## 1H-CaAlSi in P-6m2, (11-20) surface, 8.4 Å film
PBE results
work function: 4.12 eV

## Ti2VC3 in Immm, (001) surface, 4.5 Å film
r²SCAN results
work function: 3.75 eV

## Hf2Te3S3, neutral antisite Te on the S sublattice (site 3 of 3) in a sheet, under +1% of biaxial strain in its plane, 32-atom cell
PBEsol results
work function: 4.83 eV

## WGeSi in I4mm, tetragonal, (110) surface plane, 13.9 Å film
RPBE results
work function: 4.39 eV

## S in Cmmm, orthorhombic, (001) surface plane, 15.5 Å film
PBE+D3(BJ) results
work function: 5.41 eV
observed: S (Fddd): work function = 5.4 eV

## NbO2 in C2/m, monoclinic, (100) surface plane, 18.4 Å film
r²SCAN results
work function: 2.74 eV

## MgCd3, film, in (0001) orientation,, about 10 Å thick, with Na for the outermost Mg
PBEsol results
work function: 3.30 eV

## HfNi3 in R-3m, (0001) surface, 6.3 Å film
r²SCAN results
work function: 4.64 eV

## TiGeSi in C2/c, monoclinic, (001) surface plane, 8.6 Å film
PBE results
work function: 3.86 eV

## InAl3, (0001) film, about 8 Å thick, with Ag for the outermost In
PBE results
work function: 4.10 eV

## TaTiSi2 in R-3m, rhombohedral, (11-20) surface plane, 7.1 Å film
PBEsol results
work function: 4.57 eV

## Cu2HfP2 in P-3m1, trigonal, (0001) surface plane, 12.1 Å film
PBE results
work function: 4.44 eV